1. iron diantimonide (FeSb₂) in Pnnm, (001)-oriented surface, 7.8 Å thin film: DFT (LDA) (remark: doubtful) density of states within about 0.2 eV of the Fermi energy 0.952 states/eV per atom
2. β-silicon nitride, Hᵢ (q = 0), silicon-rich, 28 atoms/cell: r2SCAN+D3(BJ) (remark: doubtful: it includes the strain energy of another functional's geometry) E_f 4.17 eV